{"compound": "NaH4WNS4", "space_group": "I-4", "method": "GW (G0W0 from r2SCAN)", "calculated bandgap energy [eV]": 3.69}
{"compound": "Sn₃S₂Se₄", "space_group": "P3m1", "system": "+0.5% uniaxial deformation along [0001]", "method": "SevenNet-l3i5+D3(BJ) (machine-learned potential)", "wavenumber of the lowest-lying optical phonon at the Brillouin zone centre (negative if imaginary) [cm-1]": 19.19}
{"compound": "magnesium zinc oxide Mg₃ZnO₄", "space_group": "Cmmm", "system": "(001) in-plane biaxial strain of +2%", "method": "LDA", "calculated direct band gap [eV]": 3.249}
{"compound": "HfSnPt2Se8", "space_group": "P2/m", "method": "rVV10", "V/N [A^3/atom]": 24.4}
{"compound": "I₂Br", "space_group": "C2", "system": "+3% uniaxial deformation along [010]", "method": "rVV10", "V/N [A^3/atom]": 39.5}
{"compound": "2H-copper aluminum dioxide", "space_group": "P6₃/mmc", "method": "HSE06", "calculated bandgap energy [eV]": 3.53}
{"compound": "beryllium gold gallium selenide Be₂AuGaSe₄", "space_group": "I4̄2m", "method": "r²SCAN", "remark": "without LO-TO splitting", "maximum zone-center phonon frequency (no LO-TO splitting) [cm-1]": 479}
{"compound": "Ga₂AlAsSe₃", "space_group": "Cm", "method": "HSE06", "V/N [A^3/atom]": 24.8}
{"compound": "Ba2AgCuAs2", "space_group": "P-6m2", "method": "SevenNet-0 (machine-learned potential)", "elastic stiffness c44 [GPa]": 17.72, "Poisson's ratio (Voigt–Reuss–Hill average)": 0.319, "polycrystalline longitudinal sound velocity [km s⁻¹]": 3.334, "aggregate shear-wave velocity V_S [km s⁻¹]": 1.720, "Debye temperature (elastic) [K]": 190.3}
{"compound": "Zr₂V₃Ir intermetallic", "space_group": "R3̄m", "method": "r2SCAN+rVV10", "electronic density of states near the Fermi level (within about 0.2 eV) [states/eV per atom]": 0.533}
{"compound": "titanium niobium boride TiNbB₂", "space_group": "Pm", "method": "r²SCAN", "electronic density of states near the Fermi level (within about 0.4 eV) [states/eV per atom]": 0.372, "maximum phonon frequency at Γ (simulation cell) [cm-1]": 700.7, "ΔE_mix vs. Cmcm NbB and Cmcm TiB [meV per atom]": -9.962}
{"compound": "titanium tin sulfide TiSnS₄", "space_group": "P3̄m1", "system": "(0001) in-plane biaxial strain of +2.25%", "method": "r2SCAN+D3(BJ)", "strain-induced change in total energy [meV per atom]": 10.73, "mean biaxial stress (tension positive) [GPa]": 3.564}
{"compound": "MnFeNiGa intermetallic", "space_group": "F4̄3m", "method": "HSE06", "remark": "doubtful: the run may have ended in a false, metastable or unconverged electronic or spin state", "wavenumber of the lowest-lying optical phonon at the Brillouin zone centre (negative if imaginary) [cm-1]": -206.5}
{"compound": "magnesium zinc oxide Mg₂ZnO₃", "space_group": "P6̄m2", "system": "(0001) in-plane biaxial strain of -1%", "method": "r²SCAN", "ε_zz (z normal to the (0001) plane) [%]": 0.844}
{"compound": "Sr₂PtCu₃ intermetallic", "space_group": "R3̄m", "system": "in the Sr₂PtPd₃ lattice", "method": "PBEsol", "electronic density of states near the Fermi level (within about 0.2 eV) [states/eV per atom]": 0.503, "Drude ħω_p (rms average over x, y and z) [eV]": 3.026, "ab-plane unscreened plasma frequency [eV]": 2.714, "c-axis unscreened plasma energy [eV]": 3.571, "direction-averaged ρλ [10⁻¹⁶ Ω m²]": 23.66, "basal-plane ρλ [10⁻¹⁶ Ω m²]": 27.71}
{"compound": "MAX-phase Mo₂GaC", "method": "PBEsol", "electronic density of states near the Fermi level (within about 0.2 eV) [states/eV per atom]": 0.558}
{"compound": "lithium aluminum disulfide", "space_group": "I4̄2d", "method": "rVV10", "V/N [A^3/atom]": 19.9}
{"compound": "InGa2Al2As5", "space_group": "R3m", "method": "r²SCAN", "electron effective mass m* [m_e]": 0.07}
{"compound": "CaAlLaAg", "space_group": "P4mm", "method": "r²SCAN", "Drude ħω_p (rms average over x, y and z) [eV]": 2.752, "ab-plane unscreened plasma frequency [eV]": 3.175, "c-axis unscreened plasma energy [eV]": 1.599, "direction-averaged ρλ [10⁻¹⁶ Ω m²]": 27.11, "basal-plane ρλ [10⁻¹⁶ Ω m²]": 20.50, "ρλ along the c-axis [10⁻¹⁶ Ω m²]": 76.52}
{"compound": "PbCd₄Te₂Se₃", "space_group": "Cm", "method": "LDA", "hole effective mass m_h* harmonically averaged over directions [m_e]": 1.034}
{"compound": "molybdenum tungsten silicide MoWSi₄", "space_group": "Cmmm", "method": "PET-MAD-S 1.6 (machine-learned potential)", "V/N [A^3/atom]": 13.3}
{"compound": "hafnium zirconium rhodium arsenide HfZrRh₂As₂", "space_group": "P4̄m2", "method": "revPBE0", "V/N [A^3/atom]": 18.5}
{"compound": "LuZrRu2", "space_group": "Fm-3m", "method": "PBEsol", "V/N [A^3/atom]": 17.3}
{"compound": "ScTiW₄ intermetallic", "space_group": "F4̄3m", "method": "HSE12s", "electronic density of states near the Fermi level (within about 0.2 eV) [states/eV per atom]": 0.670}
{"compound": "Na₂Li₂Cl₃Br", "space_group": "P4/mmm", "method": "BEEF-vdW", "hole effective mass m_h* harmonically averaged over directions [m_e]": 1.326, "shear modulus (VRH average) [GPa]": 16.80, "polycrystalline Young's modulus (Hill) [GPa]": 41.35, "maximum phonon frequency at Γ (simulation cell) [cm-1]": 250.0, "Poisson's ratio (Voigt–Reuss–Hill average)": 0.231, "polycrystalline longitudinal sound velocity [km s⁻¹]": 4.491}
{"compound": "B1 cadmium monoxide", "system": "(001) in-plane biaxial strain of +2.4%", "method": "PBEsol+D3(BJ)", "wavenumber of the lowest-lying optical phonon at the Brillouin zone centre (negative if imaginary) [cm-1]": 206.6}
{"compound": "indium aluminum oxide InAlO₃", "space_group": "R3c", "method": "PBEsol", "elastic stiffness c33 [GPa]": 252.3, "elastic stiffness c44 [GPa]": 92.91, "Poisson's ratio (Voigt–Reuss–Hill average)": 0.264, "polycrystalline longitudinal sound velocity [km s⁻¹]": 7.155, "aggregate shear-wave velocity V_S [km s⁻¹]": 4.050, "Debye temperature (elastic) [K]": 618.2}
{"compound": "FePt₄ intermetallic", "space_group": "C2/m", "method": "PBEsol", "a [Å]": 4.726, "cell parameter along the b axis [Å]": 2.736, "unit cell dimension c [Å]": 11.29, "calculated density [g/cm3]": 19.21, "mean nearest-neighbour (NN) spacing [Å]": 2.653, "average distance from Fe to its 12 nearest neighbors [Å]": 2.667}
{"compound": "CaGa₂P₂O₇", "space_group": "R32", "method": "MACE-MPA-0 (machine-learned potential)", "wavenumber of the lowest-lying optical phonon at the Brillouin zone centre (negative if imaginary) [cm-1]": -42.48}
{"compound": "CdZnGeO₄", "space_group": "Imma", "method": "PBEsol", "shear modulus (VRH average) [GPa]": 60.57, "polycrystalline Young's modulus (Hill) [GPa]": 159.6, "Poisson's ratio (Voigt–Reuss–Hill average)": 0.318, "polycrystalline longitudinal sound velocity [km s⁻¹]": 5.940, "aggregate shear-wave velocity V_S [km s⁻¹]": 3.071}
{"compound": "ZnAlBO₄", "space_group": "I4̄", "system": "(001) in-plane biaxial strain of -1.6%", "method": "r2SCAN+D4", "strain-induced change in total energy [meV per atom]": 3.156, "mean biaxial stress (tension positive) [GPa]": -3.134}
{"compound": "Zr₄CN", "space_group": "I4̄m2", "method": "r²SCAN", "phonon-limited basal-plane resistivity at room temperature [micro-ohm cm]": 30.51, "phonon contribution to the c-axis resistivity at room temperature [micro-ohm cm]": 30.47, "electron-phonon coupling constant λ": 0.357, "300 K electron mean free path [nm]": 5.954}